alpha-Al2O3, Ru_Al, charge -1, atom: Al with 6 O at 1.80 to 2.00 Å, 3.3 Å from the defect
functional: r2SCAN ΔSCF
remark: such values missed their lab check, which had only other elements
Al 2p XPS chemical shift relative to the defect-free host: -0.55 eV
initial-state contribution to the Al 2p core-level shift relative to the perfect crystal: -0.52 eV
final-state contribution to the Al 2p core-level shift relative to the perfect crystal: -0.03 eV

amorphous Al2O3 on bixbyite In2O3(001), Al atom (bonded to 6 O at 1.83 to 2.16 Å; 4.4 Å into the amorphous Al2O3 from the interface) in a stack
functional: PBEsol ΔSCF on HSE06 geometries
remark: atoms' shifts narrowly missed their lab check; one small model of the interface; the frozen core made Al's shifts 12% off in test molecules
Al 2p binding energy shift relative to the average inside the amorphous Al2O3: 0.29 eV
Al 2p BE shift due to initial-state effects, relative to the average BE inside the a-Al2O3 layer: 0.39 eV
final-state contribution to the Al 2p core-level shift relative to the mean line inside the amorphous Al2O3: -0.10 eV

baddeleyite (ZrO2), (Al_Zr–F_i) defect complex, charge -2, on the O site with 3 Zr at 2.05 to 2.16 Å, atom: Al with 5 O at 1.83 to 2.14 Å, part of the defect
functional: HSE06 ΔSCF on r2SCAN geometries
remark: such values missed their lab check, which had only other elements
Al 2p BE shift referenced to the aluminum-on-zirconium defect with charge -1: -0.17 eV

amorphous Al2O3 on amorphous InGaZn4O7, Al atom (bonded to 5 O at 1.80 to 2.10 Å; 4.1 Å from the defect's centre; 3.1 Å into the amorphous Al2O3 from the interface) at an O vacancy with added 2 H (charge +4; 0.3 Å into the amorphous InGaZn4O7 from the interface) in a stack
functional: HSE06 ΔSCF
remark: atoms' shifts narrowly missed their lab check; one small model of the interface; includes a wider rearrangement of the stack; atoms move off their sites; the passivant doesn't stay bonded at the defect; the frozen core made Al's shifts 12% off in test molecules
Al 2p binding energy shift relative to the average inside the defect-free amorphous Al2O3: 2.04 eV

monoclinic HfO2(001) between Ti3AlC(001) electrodes, Al atom (bonded to 1 O at 1.83 Å and 8 Ti at 2.67 to 3.16 Å; bonded to the added O; 4.1 Å into the electrode from the electrode's outer plane) at interstitial O (4.1 Å into the electrode from the electrode's outer plane) in a stack
functional: r2SCAN ΔSCF
remark: atoms' shifts narrowly missed their lab check; one small model of the interface; the stack's own moments are left out; the frozen core made Al's shifts 12% off in test molecules
Al 2p binding energy shift with respect to the average peak position within the electrode without the defect: 0.48 eV

Mo(110)/a-Al2O3/Mo(110) stack with 6.2 extra O atoms per nm², Al atom (bonded to 4 O at 1.80 to 1.96 Å and 2 Mo at 2.70 to 2.78 Å; 1.6 Å from the defect's centre; 2.4 Å into the amorphous Al2O3 from the electrode's outer plane) at an O vacancy (1.2 Å outside the electrode's outer plane) in a stack
functional: PBEsol ΔSCF on r2SCAN geometries
remark: atoms' shifts narrowly missed their lab check; one small model of the interface; the stack has a lower, rebuilt form; the shift's zero is unsure by a few tenths of an eV; the frozen core made Al's shifts 12% off in test molecules
Al 2p binding energy shift with respect to the average in defect-free amorphous Al2O3 at 3–5.5 Å from the metal: -1.47 eV
Al 2p ΔBE, initial-state part (ref. mean line 3–5.5 Å from the metal in defect-free a-Al2O3): -0.49 eV
final-state term of ΔE_B(Al 2p) relative to the mean E_B at 3–5.5 Å from the metal in defect-free amorphous Al2O3: -0.98 eV

rhombohedral perovskite LaAlO3, (v_La–v_O) defect complex, charge -1, atom: Al with 5 O at 1.78 to 1.88 Å, 2.1 Å from the defect
functional: PBEsol ΔSCF on r2SCAN geometries
remark: such values missed their lab check, which had only other elements
Al 2p XPS chemical shift relative to the defect-free host: 0.03 eV

amorphous Al2O3 film on amorphous SiO2, Al atom (bonded to 4 O at 1.73 to 1.80 Å; 2.4 Å from the defect's centre; 0.9 Å into the amorphous Al2O3 from the interface) at interstitial H (charge +1; 0.4 Å into the amorphous Al2O3 from the interface) in a stack
functional: r2SCAN ΔSCF on HSE06 geometries
remark: atoms' shifts narrowly missed their lab check; one small model of the interface; the frozen core made Al's shifts 12% off in test molecules
Al 2p core-level shift relative to the same atom in the defect-free structure: 1.48 eV

pseudomorphic AlAs on GaAs(001), Al atom (bonded to 4 As at 2.45 to 2.46 Å; 0.7 Å into the AlAs from the interface) in a stack
functional: PBEsol ΔSCF on HSE06 geometries
remark: atoms' shifts narrowly missed their lab check; one small model of the interface; the frozen core made Al's shifts 12% off in test molecules
core-level shift (CLS) of Al 2p from its mean binding energy at interior sites of the AlAs: -0.09 eV
aluminum 2p binding energy shift excluding final-state effects, measured from the average line inside the AlAs: -0.06 eV
final-state screening component of the Al 2p XPS shift from the mean line in the bulk-like region of the AlAs: -0.03 eV

Al2O3/4H-SiC(0001) interface, Al atom (bonded to 3 O at 1.80 to 1.88 Å and 1 C at 1.99 Å; 3.1 Å from the defect's centre; 0.9 Å into the amorphous Al2O3 from the interface at the C face (000-1) of 4H-SiC) at a C dangling bond (backed by three Si) (charge 0; spin moment 1 μB; 1.1 Å into the 4H-SiC from the interface at the C face (000-1) of 4H-SiC) in a stack
functional: r2SCAN ΔSCF on HSE06 geometries
remark: atoms' shifts narrowly missed their lab check; one small model of the interface; the mean of any spin-split line; the frozen core made Al's shifts 12% off in test molecules
Al 2p core-level shift relative to the same atom in the defect-free structure: -0.06 eV

amorphous ZrO2 film on amorphous Al2O3, Al atom (bonded to 3 O at 1.79 to 1.84 Å and 1 Al at 2.62 Å; 1.5 Å from the defect's centre; 4.7 Å into the amorphous Al2O3 from the interface) at an O vacancy (charge 0; 5.2 Å into the amorphous Al2O3 from the interface) in a stack
functional: HSE06 ΔSCF
remark: atoms' shifts narrowly missed their lab check; one small model of the interface; the frozen core made Al's shifts 12% off in test molecules
Al 2p core-level shift relative to the same atom in the defect-free structure: -1.14 eV

amorphous Al2O3 between W(110) electrodes with 6.2 more O per nm², Al atom (bonded to 5 O at 1.82 to 2.02 Å; 4.6 Å into the amorphous Al2O3 from the electrode's outer plane) in a stack
functional: PBEsol ΔSCF on r2SCAN geometries
remark: atoms' shifts narrowly missed their lab check; one small model of the interface; the stack has a lower, rebuilt form; the shift's zero is unsure by a few tenths of an eV; the frozen core made Al's shifts 12% off in test molecules
Al 2p core-electron binding energy shift (ΔCEBE), zeroed at the mean for amorphous Al2O3 lying 3 to 5.5 Å from the metal: 0.48 eV
Al 2p BE shift excluding final-state screening, referenced to the mean line of the amorphous Al2O3 region 3 to 5.5 Å from the metal: 0.36 eV
final-state contribution to the Al 2p core-level shift relative to the mean line in amorphous Al2O3 3 to 5.5 Å from the metal: 0.12 eV